DFT results

compound & symmetry & theory & remark & magnetic moment [μB/atom] \\
\hline
CdAg2TeI2 & Pmn21, No. 31 & r²SCAN+rVV10 & - & 0.0 \\
cesium tetrafluoroantimonate(III) & P21, No. 4 & DFT-r2SCAN & - & 0.0 \\
α-SnS & Pnma & DFT-HSE06 & - & 0.0 \\
boron trioxide & P61, No. 169 & DFT-r2SCAN & - & 0.0 \\
IrBaRbH6 & P63mc, No. 186 & DFT-r2SCAN & - & 0.0 \\
InMg2B3 & P-3m1, No. 164 & DFT-r2SCAN & - & 0.0 \\
tantala & I-4m2, No. 119 & DFT-r2SCAN & - & 0.0 \\
thortveitite-type cadmium pyroarsenate & - & DFT-r2SCAN & - & 0.0 \\
ZnK2SiO4 & I-4, No. 82 & DFT-r2SCAN & - & 0.0 \\
Si5N7 & P-1, No. 2 & DFT-r2SCAN & - & 0.0 \\
BaTbMn2O5 & P4/mmm & DFT-r2SCAN & 4f moments left out & 0.0 \\
PbCs2ClF3 & I4mm, No. 107 & DFT-PBEsol & - & 0.0 \\
InMg2RbCl6 & P63/mmc, No. 194 & HSE06+D3 & - & 0.0 \\
RaZrO3 & Pm-3m & r²SCAN+rVV10 & - & 0.0 \\
BeIr2Ru & P4/mmm, No. 123 & DFT-r2SCAN & - & 0.0 \\
PbIn & P4/mmm, No. 123 & DFT-r2SCAN & - & 0.0 \\
BiSn & P-3m1, No. 164 & DFT-r2SCAN & - & 0.0 \\
lithium tetrafluoroborate & I-4, No. 82 & r²SCAN+rVV10 & - & 0.0 \\
scandium oxyiodide & P21/c, No. 14 & r²SCAN+D4 & - & 0.0 \\
RuRhSb2 & P21/c & DFT-r2SCAN & - & 0.0 \\
ThTl2Cl6 & P-3m1, No. 164 & r²SCAN+rVV10 & - & 0.0 \\
IrGdLiH6 & F-43m, No. 216 & DFT-r2SCAN & the magnetic order is undecided & 0.0 \\
AsPS3 & R3m, No. 160 & r²SCAN+rVV10 & - & 0.0 \\
Mg9Se8I2 & P-3m1 & r²SCAN+rVV10 & - & 0.0 \\
N2O4Cl2F4 & P1, No. 1 & PBE+D3 & - & 0.0 \\
La2PbCaI4 & Imm2, No. 44 & DFT-r2SCAN & - & 0.0 \\
PrLi3Sb2 & P-3m1, No. 164 & DFT-r2SCAN & 4f moments left out & 0.0 \\
Lu2La3Ge3 & P63/mcm, No. 193 & DFT-r2SCAN & - & 0.3 \\
RhPtO2 & R-3m, No. 166 & DFT-PBEsol & - & 0.0 \\
Pb2TlMgY2 & Immm, No. 71 & DFT-r2SCAN & - & 0.0 \\
niobium oxide diiodide & C2, No. 5 & optB86b-vdW & - & 0.0 \\
Zn3Pd2Y & P6/mmm, No. 191 & DFT-r2SCAN & - & 0.0 \\